DFT results

Calculations on a silicon-for-gallium substitution neighboring a cadmium-for-gallium substitution in gallium(III) phosphide (charge 0, atom: P with 1 Si at 2.24 Å, 2 Ga at 2.37 Å and 1 Cd at 2.53 Å, 2.2 Å from the defect) with PBEsol ΔSCF on r2SCAN geometries (remark: such values missed their lab check, which had only other elements; one k-point can split like atoms by about 0.3 eV) yield an EB(P 2p) − EB(P 2p, perfect crystal) of 0.03 eV.
With DD-PBE0 on HSE06 geometries, we obtain for a silicon monovacancy neighboring a phosphorus-for-silicon substitution in hafnon (hafnium orthosilicate) (charge 0, spin 1/2, about C1 symmetry, nucleus: O with 2 Hf at 1.94 to 1.97 Å, 2.5 Å from the atom with the most spin) (remark: the sign means little, as η is near 1) a nuclear quadrupole coupling constant of ¹⁷O of -0.79 MHz.
Calculations on an In atom (bonded to 5 O; 3.21 Å from the defect) at interstitial H (charge -1; as H on metal; nearest metals In at 1.9 Å, In at 1.9 Å, Ga at 2.3 Å, In at 3.2 Å and Ga at 3.3 Å) in amorphous In-Ga-O with In:Ga = 2:1 with LAK on r2SCAN geometries (remark: such values missed their lab check, which had only other elements; a learned potential made the glass; usually not the lowest form at this charge) yield a ¹¹⁵In NMR quadrupolar coupling parameter C_Q of 198 MHz.
With r2SCAN+rVV10, we obtain for (011) slab of non-polar orthorhombic HfO2 (space group 60, Pbcn) (at a water chemical potential of -1.0 eV relative to the isolated molecule at 0 K, lowest termination found) (remark: this method missed its lab check) an E_surf of 1.16 J m-2.
Calculations on CH3CCH(ad) → CH3CC(ad) + H(ad) on Al/Ni-terminated NiAl(110) precovered with Al(CH3) at 5.3 × 10¹⁴ cm⁻² (surface cell area 0.94 nm²) with RPBE//rev-vdW-DF2 (remark: not checked against measurements) yield a ΔrE for separately adsorbed species of 0.33 eV.
With PBEsol ΔSCF on HSE06 geometries, we obtain for an N atom (bonded to 3 Si at 1.69 to 1.77 Å; 3.5 Å from the defect's centre; 0.7 Å into the amorphous Si3N4 from the interface) at an N vacancy (charge +1; 1.2 Å into the amorphous Si3N4 from the interface) in a stack of Si3N4-on-silicon system with (111) substrate orientation (remark: atoms' shifts narrowly missed their lab check; one small model of the interface; atoms move off their sites) a XPS binding-energy shift of N 1s from the same atom's defect-free value of 0.38 eV, a N 1s core-level shift in the initial-state approximation, with respect to the same atom in the absence of the defect of 0.23 eV and a N 1s ΔBE, final-state part (with defect minus without, same atom) of 0.15 eV.
Calculations on amorphous Ti38B25N37 with one Ti atom replaced by Pd (averaged over the different sites) with PBEsol on r2SCAN geometries (remark: not checked against measurements; a learned potential made the glass) yield an E_sub (vs. bulk Pd and bulk Ti) of 2.95 eV.
With ωB97M-V without VV10//ωB97X-D3(BJ), we obtain for gaseous WCl5(NiPr2) (name: pentachloro(diisopropylamido)tungsten) (remark: not checked against measurements) an average static electronic dipole polarizability of 31.5 Å3.
Calculations on one CO2 molecule in amorphous GeS2 (at one cell's lowest site, centred 2.67 Å from the nearest atom of the undisturbed glass, closest contact O to Ge 2.52 Å) with r2SCAN+rVV10 (remark: not checked against measurements; a learned potential made the glass) yield an energy of solution from the gas phase (negative if energetically favourable) of -0.42 eV and a ΔZPE of dissolution of 0.02 eV.
With HSE06 on r2SCAN+rVV10 geometries, we obtain for γ-InSe in space group R3m with Cd on 3.12% of its In sites, N(Cd) = 5.3×10²⁰ cm⁻³ (bulk layered crystal, periodic neutral dopants, site beside 3 Se and 1 In (lower half of its layer, along z), undoped r2SCAN+rVV10 lattice, site symmetry 3m, no SOC) (remark: not checked against measurements; another form is close in energy, and other methods may prefer it) a free-hole-to-acceptor ratio p/NA of 1.
Calculations on InMe3 adsorbed on Si(111), with one F on each top Si atom (coverage 0.87 per nm², intact) with ωB97M-V//r2SCAN+rVV10 (remark: not checked against measurements; an idealized termination) yield an adsorption energy, defined as E(adsorbate/surface) − E(surface) − E(free adsorbate) of -0.37 eV.
Calculations on a Ga atom (bonded to 4 O; 3.27 Å from the defect) at interstitial H (charge +1; as a hydroxyl; nearest metals Zn at 2.4 Å, Ga at 2.4 Å, Zn at 2.6 Å, In at 2.7 Å and Ga at 3.3 Å) in amorphous oxide with a metal composition of In:Ga:Zn = 1:1:4 with DFT-r2SCAN (remark: such values missed their lab check; a learned potential made the glass; includes a lasting rearrangement of the glass) yield a ⁷¹Ga C_Q of 6.7 MHz and an electric field gradient asymmetry parameter of 0.87.